Calculated properties

Crystal, Space group, Theory, Result
AgHgSI, "Pmma, no. 51", r²SCAN+rVV10 shifted to the HSE06 gap, refractive index at long wavelengths 2.44; electronic permittivity 5.97; refractive index at 589 nm 2.63; birefringence at long wavelengths 0.166; birefringence at 589 nm 0.188; onset of direct absorption at 1 per μm 2.52 eV
BaPdSeO6, "P312, no. 149", r²SCAN shifted to the HSE06 gap, refractive index at long wavelengths 2.15; electronic permittivity 4.64; refractive index at 589 nm 2.27; birefringence at long wavelengths 0.231; birefringence at 589 nm 0.293; Abbe number 13
ordered ZrBr0.5Cl2.5, "Amm2, no. 38", r²SCAN+rVV10 shifted to the HSE06 gap, refractive index at long wavelengths 2.71; electronic permittivity 7.32; birefringence at long wavelengths 1.931; birefringence at 589 nm 0.850; onset of direct absorption at 1 per μm 1.42 eV; theoretical onset above band gap 0.32 eV
Sr2Hf3S8, "C2/m, no. 12", r²SCAN+rVV10 shifted to the HSE06 gap, refractive index at long wavelengths 2.43; electronic permittivity 5.92; refractive index at 589 nm 2.62; birefringence at long wavelengths 0.115; birefringence at 589 nm 0.178; onset of direct absorption at 1 per μm 2.77 eV
LiBa2Al(CN2)4, "P212121, no. 19", r²SCAN shifted to the HSE06 gap, refractive index at long wavelengths 1.81; electronic permittivity 3.28; refractive index at 589 nm 1.84; birefringence at long wavelengths 0.154; birefringence at 589 nm 0.166; Abbe number 36
PaMo2O8, Cm, r²SCAN shifted to the HSE06 gap, refractive index at long wavelengths 2.14; electronic permittivity 4.56; refractive index at 589 nm 2.40; birefringence at long wavelengths 0.141; birefringence at 589 nm 0.397; onset of direct absorption at 1 per μm 1.82 eV
MnIn2Se3S, "P1, no. 1", r²SCAN+rVV10 shifted to the HSE06 gap, refractive index at long wavelengths 2.51; electronic permittivity 6.29; refractive index at 589 nm 2.79; birefringence at long wavelengths 0.052; birefringence at 589 nm 0.132; onset of direct absorption at 1 per μm 2.22 eV
In2Te2Se, "I41md, no. 109", r²SCAN+rVV10 shifted to the HSE06 gap, refractive index at long wavelengths 2.52; electronic permittivity 6.34; refractive index at 589 nm 2.90; birefringence at long wavelengths 0.020; birefringence at 589 nm 0.197; onset of direct absorption at 1 per μm 1.97 eV